Calculated properties

| Formula | Space group | Case | Theory | Remark | Surface energy [J/m2] |
|---|---|---|---|---|---|
| (100) Cs2CuAuCl2Br4 surface | I4/mmm, no. 139 | 7.5 Å thick film | r²SCAN | - | 0.1 |
| TaNbVW | F-43m | (110) surface, 9.0 Å film | r2SCAN+SOC | - | 2.7 |
| CuInO3 | R3m | (11-20) surface, 10.2 Å film | PBEsol | doubtful: the cells may differ in a second way, such as a distortion that only some of them made, so their differences needn't come from the stated change | 0.7 |
| (001) YNbSi surface | P4/nmm, no. 129 | 15.4 Å thick film | r2SCAN+SOC | - | 0.9 |
| (111) Ti6CSb2 surface | Fm-3m, no. 225 | 14.3 Å thick film | HSE06 | doubtful: it includes the strain energy of another functional's geometry | 1.4 |
| Ag2GeS2Se | Cmc21 | (110) surface, 6.0 Å film | PBEsol | - | 0.3 |
| (100) BaIr2GaSn surface | P4/nmm, no. 129 | 4.4 Å thick film | MACE-MPA-0 (machine-learned potential) | - | 0.7 |
| (11-20) BaAu2Sn surface | R-3m, no. 166 | 11.9 Å thick film | PBEsol+D3 | doubtful: it includes the strain energy of another functional's geometry | 0.9 |
| (11-20) Sr2MgZn surface | R3m, no. 160 | 4.7 Å thick film | HSE06 | doubtful: it includes the strain energy of another functional's geometry | 0.5 |
| (101) Zr4CoGa surface | P4/mcc, no. 124 | 8.3 Å thick film | r2SCAN+SOC | doubtful: it includes the strain energy of another functional's geometry | 1.8 |
| ScHf2N3 | P-3m1 | (10-10) surface, 5.5 Å film | PET-OMat-S (machine-learned potential) | - | 2.7 |
| (101) Y5CuGa4 surface | P4/mmm, no. 123 | 6.8 Å thick film | PET-MAD-S 1.6 (machine-learned potential) | - | 1.2 |
| (110) CaMgAu2 surface | P4/mmm, no. 123 | 12.1 Å thick film | PET-OMAD-S (machine-learned potential) | - | 0.7 |
| (100) Ti3AuAl2 surface | Cmmm, no. 65 | 3.9 Å thick film | PET-MAD-S 1.6 (machine-learned potential) | - | 1.9 |
| Ta2TiO6 | P42/mnm | (001) surface, 13.3 Å film | r2SCAN+rVV10 | doubtful: it includes the strain energy of another functional's geometry | 1.8 |
| (11-20) RbLiSnCl6 surface | P312, no. 149 | 9.7 Å thick film | PBEsol+D3(BJ) | doubtful: it includes the strain energy of another functional's geometry | 0.5 |
| W5Cr | C2/m | (110) surface, 8.9 Å film | MACE-MPA-0 (machine-learned potential) | - | 3.6 |
| (100) LaGa2Al4 surface | Cmmm, no. 65 | 6.3 Å thick film | PET-OMAD-S (machine-learned potential) | - | 0.8 |
| (11-20) TaWCN surface | P-6m2, no. 187 | 5.8 Å thick film | r2SCAN+SOC | doubtful: it includes the strain energy of another functional's geometry | 3.3 |
| (11-20) Ag3Cu surface | P-6m2, no. 187 | 7.0 Å thick film | r2SCAN+D4 | doubtful: the cells may differ in a second way, such as a distortion that only some of them made, so their differences needn't come from the stated change | 1.2 |
| (100) La3Cu surface | Imm2, no. 44 | 7.2 Å thick film | HISS | doubtful: it includes the strain energy of another functional's geometry | 0.8 |
| (101) MgPd5Ag4 surface | P4/mmm, no. 123 | 9.3 Å thick film | HSE06 | doubtful: it includes the strain energy of another functional's geometry | 1.3 |
| BaVS3 | C2221 | (110) surface, 22.9 Å film | MACE-MPA-0 (machine-learned potential) | - | 0.3 |
| Mg5In | Amm2 | (100) surface, 6.5 Å film | HSE06 | doubtful: it includes the strain energy of another functional's geometry | 0.7 |
| (110) Ta5W4Cu surface | P4/mmm, no. 123 | 4.5 Å thick film | r2SCAN+SOC | - | 2.9 |
| (100) BaCaSb surface | P4/nmm, no. 129 | 4.9 Å thick film | r2SCAN+D3(BJ)+SOC | - | 0.5 |
| (110) VNiGe surface | P2_1/m, no. 11 | 11.3 Å thick film | N12 | doubtful: it includes the strain energy of another functional's geometry | 2.4 |
| (100) MgZn2Al2 surface | I4/mmm, no. 139 | 11.6 Å thick film | TM | doubtful: it includes the strain energy of another functional's geometry | 1.3 |
| (110) La5Cu4Zn surface | P4/mmm, no. 123 | 10.2 Å thick film | r²SCAN | - | 0.8 |
| Pd5Ag4Zn | P4/mmm | (110) surface, 8.0 Å film | r²SCAN | - | 1.4 |
| CoPt6Ni5 | Cmmm | (010) surface, 5.7 Å film | EAM (force field) | - | 2.5 |
| (010) Pb2Sn2SeTe3 surface | C2/m, no. 12 | 4.4 Å thick film | r²SCAN | - | 0.2 |